At the GGA-PBEsol level, WCu (space group #129) (ε_biax = +1.6% in the (100) plane, all other strains zero) shows a near-Fermi-level density of states (DOS, window half-width ≈ 0.2 eV) of 0.572 states/eV per atom, an average Fermi velocity of 3.819 10⁵ m/s, a ΔE vs. the undeformed cell of 10.05 meV atom⁻¹ and an average of the two in-plane principal stresses (tension taken as positive) of 7.191 GPa.
At the GGA-PBEsol level, LiBi (space group #123) (+0.8% uniaxial strain parallel to [100]) (remark: doubtful: the k-mesh, or the interpolation on it, may be too coarse; without LO-TO splitting) shows a highest optical phonon frequency at Γ of 271 cm^-1.
At the GGA-PBEsol level, AuBiF4 (space group #65) shows a volume per atom of 19 Å^3/atom.
At the MACE-MPA-0+D3(BJ) (machine-learned potential) level, Pb2TiSnO6 (space group Fm-3m) shows an isotropic aggregate VP of 4.987 km s⁻¹, a shear sound speed (polycrystalline) of 1.982 km s⁻¹ and a ΘD (elastic) of 284.2 K.